Simulation summary

1. NbS4W (space group Cmmm, No. 65): DFT-PBE formation energy per atom -0.63 eV/atom
2. CaMg2 (space group P63/mmc): PBE+D3(BJ) calculated band gap E_g 0.00 eV
3. B6Co21MnMo (space group F-43m, No. 216): DFT-PBE cell parameter a 10.43 Å
4. WO3 (space group Pm-3m): SevenNet-0 (machine-learned potential) lowest ω_opt(Γ) (< 0 if imaginary) -71.16 cm-1
5. AgCo3 (space group Pmmm, No. 47), +1.5% isotropic strain within the (001) plane: DFT-PBEsol V/N 12.2 Å^3/atom
6. PbSSi2 (space group Cm, No. 8), at 3 GPa: DFT-PBE mean density of states in a window of roughly ±0.4 eV centred on E_F 0.303 states/eV per atom
7. HfSSe (space group P3m1, No. 156): r2SCAN+D3(BJ) (remark: doubtful) V/N 23.9 Å^3/atom
8. ordered Mg0.6Zn0.4O (space group C2/m, No. 12), +3% strain applied along the [001] axis: DFT-PBE (remark: doubtful) directional harmonic mean hole mass ⟨1/m_h*⟩⁻¹ 0.993 m0